First-principles data

| Formula | Space group | Case | Theory | Remark | Result |
|---|---|---|---|---|---|
| Cu₂RbFrTe₂ | Cm, #8 | - | PBEsol | - | computed width of the largest electronic gap close to E_F 0.349 eV; computed energy gap between occupied and unoccupied states 0.349 eV |
| Au₂Yb(110) slab | I4/mmm, #139 | 7.8 Å thick layer | r²SCAN | - | workfunction 3.5 eV |
| IrMgSrGe₂ | I4̄m2, #119 | Sb replacing Ge, site fraction 1/10 | r²SCAN | - | DOS near E_F (about ±0.4 eV) 0.504 states/eV per atom |
| potassium tribromide | R3̄m, #166 | Se replacing Br (2-fold site), site fraction 1/24 | PBEsol | - | substitution energy 1.5 eV |
| Al₃CuPd₄ | P4/mmm, #123 | - | PET-OMAD-S (machine-learned potential) | - | volume per atom 14 Å^3/atom |
| Sc₆As₂S(010) slab | C2/m, #12 | 3.7 Å thick layer | HSE06 | - | workfunction 2.8 eV |
| ScMg₇ | I4/mmm, #139 | neutral antisite Sc on the Mg sublattice (next to 10 Mg and 2 Sc), 72-atom host supercell, Mg-rich regime | r²SCAN | - | defect formation enthalpy ΔH_f 0.4 eV |
| Au₆Pd | P4/mmm, #123 | Hg replacing Au (10-fold site), site fraction 1/24 | rev-vdW-DF2 | - | DOS near E_F (about ±0.4 eV) 0.303 states/eV per atom |
| In₂AgNi₂ | - | (0001) surface slab, film thickness ~10 Å, plane indexed on the ordered lattice | HSE06 | - | computed E_g 0.0 eV |
| MoNb₄S₁₀ | R3m, #160 | neutral Nb-site vacancy (site 4 of 4), 45 atoms per supercell | r²SCAN+D3(BJ) | - | avg. 1NN radial relaxation around the defect (+ outward, − inward) -0.105 Å; maximum atomic displacement in the host lattice 1.174 Å |
| rubidium copper trichloride(100) slab | I4/mmm, #139 | 13.6 Å thick layer | LDA | - | valence band maximum below the vacuum level 6.6 eV |
| W₃TaS₅Se₃ | Cm, #8 | neutral antisite Se on the W sublattice (site 2 of 3), 24-atom supercell, referenced to the pure elements | LDA | doubtful: it includes the strain energy of another functional's geometry | defect formation enthalpy ΔH_f 4.4 eV |
| Sc₃As₂S(001) slab | Immm, #71 | 11.3 Å thick layer | r²SCAN+rVV10 | - | DOS near E_F (about ±0.2 eV) 0.443 states/eV per atom |
| Ga₄Co₅Cr(110) slab | P4/mmm, #123 | 6.0 Å thick layer | PBEsol | - | surface formation energy 1.9 J/m² |
| Zn₅CdS₅Se | Cm, #8 | neutral S-site vacancy (site 2 of 5), 36 atoms per supercell | HSE06 | - | computed width of the largest electronic gap close to E_F 2.600 eV; computed energy gap between occupied and unoccupied states 2.600 eV |
| Rh₂MgSrGe₂ | P4mm, #99 | Ga replacing Ge (site 1 of 2), site fraction 1/8 | PBEsol | - | substitution energy 0.1 eV |